Simulation summary

SevenNet-0 (machine-learned potential) gives a neutral O interstitial in ScInAl6N8 (space group P3m1) (48-atom cell, from the pure elements) a formation energy E_f of 0.30 eV.